| compound | space group | method | result |
|---|---|---|---|
| Ca5Cu3 | P4/mmm | DFT-r2SCAN | unscreened plasma energy of free electrons 4.66 eV; lowest plasmon 10.16 eV; plasmonic quality −ε1/ε2 at 633 nm 1.7; sunlight absorbed by an opaque piece 30 %; daylight through a 10 nm film 58 %; width of hyperbolic range 0.00 eV |
| KNa2ScI6 | R3 | r2SCAN+rVV10 | mean Bader basin volume (K) 22.3 Å³; mean Bader basin volume (Na) 10.2 Å³; mean Bader basin volume (Sc) 11.5 Å³; mean Bader basin volume (I) 54.5 Å³ |